Calculated properties

- Ir2Al3 [P-3m1], neutral Al interstitial, 45-atom cell: PBEsol N(E) within ~0.4 eV of E$_{F}$ 0.466 states/eV per atom
- NiPtFeMn [Imm2, #44], Au at the Ni position (Au$_{Ni}$), 1 in 8: PBEsol N(E) within ~0.4 eV of E$_{F}$ 1.282 states/eV per atom, spin polarization ratio near the Fermi energy -1.52 %, total spin moment per cell 1.799 μB, highest spin moment of any atom 2.974 μB
- ScPd2Pb [Fm-3m], Bi substituting for Pb, 25% Bi: WC N(E) within ~0.4 eV of E$_{F}$ 0.476 states/eV per atom
- MnCu$_{2}$SbS$_{4}$ [I$\bar{4}$2m, #121]: r2SCAN N(E) within ~0.4 eV of E$_{F}$ 0.280 states/eV per atom, spin polarization ratio near the Fermi energy 32.05 %, highest spin moment of any atom 4.148 μB
- V5RhSi2 [P-4m2]: rev-vdW-DF2 N(E) within ~0.4 eV of E$_{F}$ 0.685 states/eV per atom
- Nb2MnFe2Al [Cmcm]: HSE06 N(E) within ~0.4 eV of E$_{F}$ 0.625 states/eV per atom, spin polarization ratio near the Fermi energy 15.48 %, highest spin moment of any atom 3.652 μB
- Al$_{5}$Ni$_{4}$Ti [P4/mmm, #123], Co at the Ni position (Co$_{Ni}$) (site 2 of 2), 1 in 16: HSE06 N(E) within ~0.4 eV of E$_{F}$ 0.374 states/eV per atom
- SnPt$_{6}$Zr [P4/mmm, #123], Sb at the Sn position (Sb$_{Sn}$), 1 in 4: r2SCAN N(E) within ~0.4 eV of E$_{F}$ 0.301 states/eV per atom
- FeRu4CoAl6 [Amm2]: PBEsol (remark: not the ground state) N(E) within ~0.4 eV of E$_{F}$ 0.710 states/eV per atom, spin polarization ratio near the Fermi energy -34.23 %, highest spin moment of any atom 1.718 μB, ΔE$_{mix}$ vs. Cmmm Fe$_{5}$CoAl$_{6}$ and Cmmm Ru$_{5}$CoAl$_{6}$ -2.916 meV per atom
- Ti3GaCN [P-3m1], neutral Ti vacancy (next to 3 N), 48-atom cell: HSE06 N(E) within ~0.4 eV of E$_{F}$ 0.275 states/eV per atom
- MgPt$_{7}$Ge$_{2}$Bi$_{2}$ [Fmmm, #69], Al at the Ge position (Al$_{Ge}$), 1 in 4: SG4 N(E) within ~0.4 eV of E$_{F}$ 0.563 states/eV per atom
- NiHf$_{4}$Si [P4/mcc, #124], neutral vacancy on the Hf sublattice (V$_{Hf}$), 24-atom cell: LDA N(E) within ~0.4 eV of E$_{F}$ 0.976 states/eV per atom
- Al$_{5}$CuNi$_{3}$Ir [P4mm, #99], neutral Al on the Ni site (Al$_{Ni}$) (next to 8 Al), 40-atom cell: r²SCAN+rVV10 N(E) within ~0.4 eV of E$_{F}$ 0.269 states/eV per atom
- Rh$_{3}$CaO$_{4}$ [Pm$\bar{3}$n, #223], neutral vacancy on the Rh sublattice (V$_{Rh}$), 32-atom cell: TM (remark: doubtful: the average over energy may be far from the value at the Fermi level itself, and can even change the other way) N(E) within ~0.4 eV of E$_{F}$ 0.785 states/eV per atom
- Pd$_{2}$TeSe$_{3}$ [Pc, #7], neutral vacancy on the Pd sublattice (V$_{Pd}$) (next to 4 Se and 2 Te), 24-atom cell: HSE06 N(E) within ~0.4 eV of E$_{F}$ 0.444 states/eV per atom
- SnCuCa [P31m, #157], neutral vacancy on the Ca sublattice (V$_{Ca}$), 27-atom cell: rev-vdW-DF2 N(E) within ~0.4 eV of E$_{F}$ 0.491 states/eV per atom
- Ga$_{7}$InBa$_{2}$ [P$\bar{4}$m2, #115]: vdW-DF2 N(E) within ~0.4 eV of E$_{F}$ 0.301 states/eV per atom
- Mg4Ag3 [R-3], neutral Ag-on-Mg antisite (next to 6 Ag and 2 Mg), 28-atom cell: r2SCAN (remark: doubtful) N(E) within ~0.4 eV of E$_{F}$ 0.297 states/eV per atom
- Rh$_{6}$MgSi$_{4}$ [P$\bar{6}$m2, #187]: r²SCAN-L N(E) within ~0.4 eV of E$_{F}$ 0.388 states/eV per atom
- NbMoS2Se2 [P-1], neutral Se-on-S antisite (next to 2 Mo and 1 Nb), 24-atom cell: GFN1-xTB (tight binding) N(E) within ~0.4 eV of E$_{F}$ 0.667 states/eV per atom
- W$_{6}$TaTi [P4/mmm, #123]: PBEsol N(E) within ~0.4 eV of E$_{F}$ 0.580 states/eV per atom
- RuMoNb$_{6}$ [I4/mmm, #139], Au at the Ru position (Au$_{Ru}$), 1 in 4: r2SCAN N(E) within ~0.4 eV of E$_{F}$ 0.709 states/eV per atom
- Ru$_{7}$Nb$_{2}$Ta$_{2}$Ti$_{3}$ [Pm, #6]: vdW-DF N(E) within ~0.4 eV of E$_{F}$ 0.622 states/eV per atom
- TiNi3Ge2 [P63/mmc], Si substituting for Ge, 1 in 12: PBEsol N(E) within ~0.4 eV of E$_{F}$ 0.699 states/eV per atom